Simulation summary

Formula & Symmetry & System & Theory & Remark & Result \\
\hline
beta-silicon nitride & - & substitutional Ge on the Si site next to substitutional Ge on the Si site, net spin 0 μB at charge 0 and 1 μB at charge -1 & HISS & one charge is never the lowest (negative U); the pair isn't bound at some charges; the carrier changes its orbital on the way; from an extrapolated curve; such barriers missed their lab check, and real ones can be far lower & classical capture barrier from the configuration-coordinate curves (electron capture at charge 0) 0.25 eV; Marcus capture barrier (electron capture at charge 0) 0.26 eV \\
silicon & - & O interstitial next to a substitutional Al impurity, net spin 0 μB at charge +1 and 1 μB at charge 0 & HISS & one charge is never the lowest (negative U); one vibration describes it poorly; such barriers missed their lab check, and real ones can be far lower & classical capture barrier from the configuration-coordinate curves (hole capture at charge 0) 0.24 eV \\
β-gallium oxide & C2/m & substitutional Ca on the Ga site, on the Ga site with 6 O neighbours at a mean 2.00 Å, net spin 1 μB at charge 0 and 0 μB at charge -1 & r²SCAN & the host also self-traps holes; from an extrapolated curve; such barriers missed their lab check, and real ones can be far lower & classical capture barrier from the configuration-coordinate curves (hole capture at charge -1) 0.02 eV; Marcus capture barrier (hole capture at charge -1) 0.02 eV \\
bixbyite indium oxide & - & In vacancy next to substitutional Ti on the In site, on the In site with 6 O neighbours at a mean 2.18 Å and the In site with 6 O neighbours at a mean 2.19 Å, net spin 1 μB at charge +1 and 0 μB at charge 0 & DD-r2SCAN & one charge is never the lowest (negative U); the host also self-traps holes; from an extrapolated curve; such barriers missed their lab check, and real ones can be far lower & classical capture barrier from the configuration-coordinate curves (hole capture at charge 0) 0.13 eV \\